Simulation summary

H interstitial near the amorphous HfO2/amorphous Al2O3 interface, site in a-Al2O3 at 1.1 Å from interface no. 1, bound to 1 O in the +1 state and to 1 Al plus 1 Hf in the -1 state by HISS (remark: one site in one model; a metastable level in HSE06; its depth differs with its charge; the same calculation in HSE06 missed its lab check) -> ε(+1/0) − E_VBM, a-HfO2 5.93 eV
O vacancy with extra H and F, near the a-HfO2/a-SiO2 interface, 1.2 Å from interface 1 on the amorphous HfO2 side by DFT-r2SCAN (remark: one site in one model; the same calculation in HSE06 missed its lab check) -> ε(+2/0) − E_VBM, a-HfO2 2.45 eV